[r2SCAN+rVV10] substrate-free ultrathin film of anatase-type TiO2 (parent space group I41/amd, (112) orientation, 6 cation layers), clean surface (remark: not checked against measurements): surface stress along the cell's 5.34 Å edge (positive if tensile) = -1.44 N/m, surface stress perpendicular to the cell's 5.34 Å edge (positive if tensile) = -0.06 N/m, magnitude of the shear surface stress along the cell's 5.34 Å edge = 0.00 N/m
[LAK on r2SCAN geometries] non-crystalline InGaZnO4 formed by cooling at 3 kelvin per picosecond, In atom (neighbours O at 2.09, 2.11, 2.13, 2.18 and 2.23 Å; nearest metal Zn at 2.97 Å; 2.16 Å from the defect) at an O vacancy holding one H (charge 0; as H on metal; the missing O was bonded to 3 In; nearest metals In at 2.1 Å, In at 2.1 Å, In at 2.2 Å, Zn at 2.9 Å and Ga at 3.5 Å) (remark: not checked against measurements; a learned potential made the glass; it may ionize in a larger cell; the isotropic part lacks core polarization; this form is never the stable one in HSE06): isotropic ¹¹⁵In hyperfine coupling = 840 MHz, principal ¹¹⁵In hyperfine value (smallest in size) = 804 MHz, principal ¹¹⁵In hyperfine value (middle in size) = 805 MHz, principal ¹¹⁵In hyperfine value (largest in size) = 910 MHz
[r2SCAN+rVV10] Mo(110) with a terrace Cl coverage of 5.4 nm⁻², etch step *MoCl3 + *Cl → MoCl4(g) (the Mo is an adatom, and takes Cl from the terrace), lateral cell area of 1.12 nm² (remark: not checked against measurements; a structure isn't fully relaxed; the open-shell product is less sure): overall barrier (largest rise from any state to a later one, desorption included) = 5.02 eV
[r2SCAN-D4//PBE0-D3(BJ)] gas-phase reaction cyclo[CH(CH2CH3)CH2CH2CH2CH2CH2] → cyclo[CH(CH2)CH2CH2CH2CH2CH2] + CH3 (remark: not checked against measurements): reaction enthalpy at 298 K = 335.2 kJ/mol
[r2SCAN+rVV10] initially bare Si0.5Ge0.5(100), with buckled dimers (p(2×2)), after adsorbing 4.9 HCl per nm², lateral cell area of 1.23 nm² (remark: a rebuilt layer, which a real surface needn't reach; one random arrangement of the alloy): mean Bader charge before the modification (lifted surface Si bonded to 3 Cl of the added atoms) = 0.21 e, mean Bader charge after the modification (lifted surface Si bonded to 3 Cl of the added atoms) = 2.26 e
[RPBE + transition-state theory with r2SCAN vibrations] Hf2Si (hafnium silicide) in I4/mcm, Si-rich by 0.2 at.% (remark: the same calculation in r2SCAN missed its lab check on diffusion in compounds; a lower path may exist): Arrhenius activation energy at 300 °C of the net-transport (not tracer) diffusivity of whole formula units (along c) = 3.88 eV, log10 of the net-transport (not tracer) diffusivity of whole formula units in cm²/s at 100 °C (along c) = -56.4, log10 of the net-transport (not tracer) diffusivity of whole formula units in cm²/s at 300 °C (along c) = -38.1, log10 of the net-transport (not tracer) diffusivity of whole formula units in cm²/s at 400 °C (along c) = -33.0
[LAK on r2SCAN geometries] non-crystalline In-Ga oxide of metal composition In:Ga = 2:1, Ga atom (bonded to 5 O; to 4 O without the defect; 3.87 Å from the defect) at interstitial H (charge -1; as H on metal; nearest metals In at 1.8 Å, In at 2.2 Å, Ga at 2.3 Å, In at 2.6 Å and Ga at 3.5 Å) (remark: such values missed their lab check; a learned potential made the glass; usually not the lowest form at this charge): quadrupole coupling C_Q of ⁷¹Ga = 27.6 MHz
[harmonic transition-state theory on r2SCAN+rVV10//rev-vdW-DF2] SiIOH* → OH* + SiI* on Si-terminated tetragonal MoSi2(112) (remark: the same calculation in rev-vdW-DF2 missed its lab check on barriers; no saddle, as the path falls straight to the products; further bonds break past the saddle): log10 of the forward rate constant in s⁻¹ (200 °C) = 10.6, log10 of the forward rate constant in s⁻¹ (300 °C) = 10.9, log10 of the forward rate constant in s⁻¹ (400 °C) = 11.2
[PW6B95-D3(BJ)//ωB97X-D3(BJ)] ligand-exchange pathway from Ga(CH3)3 + TiCl4 to Ga(CH3)2Cl + Ti(CH3)Cl3 in the gas phase (remark: not checked against measurements; a lower saddle may exist): transition-state enthalpy at 298 K (relative to the separated reactants, singlet path, step 2 of 2) = 2.6 kJ/mol
[B3LYP-D4/C-PCM with no outer waters] Ga(OH)(H2O)5²⁺ (aq), octahedrally coordinated, singlet spin state: bond length from Ga to hydroxide = 1.846 Å, shortest bond length from Ga to water = 2.036 Å, longest bond length from Ga to water = 2.051 Å
[r2SCAN+rVV10] B2H6(ads) on clean Ru(0001), coverage 0.99 per nm², reacted: split into B2H5 (on Ru) and H (on Ru), 2 B-H bonds opened: net Bader charge on the adsorbate's original atoms = -0.62 e, work function change on adsorption = -0.25 eV
[r2SCAN] Co at the Σ9 (114)[1-10] symmetric tilt grain boundary in bcc W, substituting for W, 2.35 solute atoms per nm² (remark: the functionals differ on the solute's moment): magnetic moment of the Co solute = 1.20 μB
[LAK on r2SCAN geometries] non-crystalline In-Ga oxide of metal composition In:Ga = 1:5, In atom (neighbours O at 2.10, 2.13, 2.14, 2.24 and 2.58 Å; nearest metal Ga at 3.12 Å; 3.55 Å from the defect) with the most spin in its sphere at an O vacancy holding one H (charge 0; as H on metal; the missing O was bonded to 3 Ga; nearest metals Ga at 1.7 Å, Ga at 1.8 Å, Ga at 2.2 Å, Ga at 3.4 Å and Ga at 3.5 Å) (remark: a learned potential made the glass; it may ionize in a larger cell; this form is never the stable one in HSE06): net s spin on the atom (in its PAW sphere) = 0.112 electrons, net p spin on the atom (in its PAW sphere) = 0.055 electrons, net d spin on the atom (in its PAW sphere) = 0.004 electrons
[rev-vdW-DF2] surface decomposition of TiI2* to TiI* + I* on the Si termination of TiSi2(111) in the C54 phase (remark: this method missed its lab check): activation barrier from the adsorbed reactant = 0.24 eV
[r2SCAN-D4//ωB97X-D3(BJ)] gas-phase bond fission of ReCl3 yielding ReCl2 + Cl (remark: not checked against measurements): bond dissociation energy at 0 K = 3.49 eV
[rev-vdW-DF2] reaction SiHF(a) → SiF(a) + H(a) on RhSi(011) in the MnP structure with Si termination (axes b < a < c) (remark: this method missed its lab check): activation barrier from the adsorbed reactant = 0.41 eV
[ωB97M-V//ωB97X-D3(BJ)] the gas-phase dissociation Ni(CO)3(PMe3)⁻ → Ni(CO)3⁻ + PMe3 (remark: not checked against measurements; the double hybrid and the other functionals disagree; the ion is at best metastable; a dipole-bound anion wouldn't show in this basis): dissociation energy at 0 K = -0.14 eV
[ωB97M-V//ωB97X-D3(BJ)] gas-phase dissociation HfCl3(OtBu) → HfCl3 + OtBu (remark: not checked against measurements): bond dissociation energy at 0 K = 5.53 eV
[r2SCAN+rVV10//PBE0-D3(BJ)] gas-phase reaction HN(CH3)2 → CH3NH + CH3: reaction enthalpy at 298 K = 305.5 kJ/mol
[r2SCAN + T-matrix and Boltzmann transport] GaP (gallium phosphide), gallium vacancies, -3 charge state, excluding phonon scattering by free carriers (remark: this method missed its lab check on dopants that give free carriers; the defect's scattering is probably a little low; the change in the bonds probably reaches beyond the atoms calculated; a lower structure may have been missed; this charge state may not be the stable one): lattice thermal conductivity at 300 K (1e17 defects/cm³) = 103 W/(m K), lattice thermal conductivity at 300 K (1e18 defects/cm³) = 99.1 W/(m K), lattice thermal conductivity at 300 K (1e19 defects/cm³) = 74.1 W/(m K), lattice thermal conductivity at 300 K (1e20 defects/cm³) = 32.2 W/(m K), lattice thermal conductivity at 300 K (1e21 defects/cm³) = 11.4 W/(m K)
[rev-vdW-DF2//r2SCAN+rVV10] H2O/fluorinated α-Al2O3(0001) (15.3 bridging F nm⁻²), adsorbed without dissociation, 0.73/nm² (remark: not checked against measurements): adsorption energy (negative if bound) = -0.12 eV
[RPBE//rev-vdW-DF2] bond cleavage in MoO2(NH2)Cl* yielding MoO2(NH2)* and Cl* on the Mo/N-terminated (001) facet of β-phase Mo2N (remark: the program warned about an electronic state; the top lies below the separated reactants or products): activation barrier from the adsorbed reactant = 0.43 eV
[a mean-field microkinetic model on optB88-vdW//rev-vdW-DF2 (worse than guessing on published processes)] thermal ALD of Ni2Si on Ni-terminated δ-Ni2Si(100) (axes b < a < c) from Ni(EtCp)2, then SiHCl3, then H2, doses: 10 Pa for 2 s then 100 Pa for 10 s then 100 Pa for 10 s, with 5 s purges (remark: this model missed its lab check; growth from the precursor alone may be false; the model has no sink for the precursor's carbon, so any that stays limits growth): lowest temperature of the ALD window (scanned from 50 to 400 °C) = 75 °C
[HSE06] cubic Y2O3 in Ia-3, vacancy-assisted diffusion of substitutional N on O sites, path: the lowest for long-range travel, charge +1 (remark: a rival form or path lies close; not checked against measurements): lowest principal value of the saddle's elastic dipole less the ground state's orientation average (positive if it expands the crystal) = -0.2 eV, middle principal value of the saddle's elastic dipole less the ground state's orientation average (positive if it expands the crystal) = 4.6 eV, highest principal value of the saddle's elastic dipole less the ground state's orientation average (positive if it expands the crystal) = 9.1 eV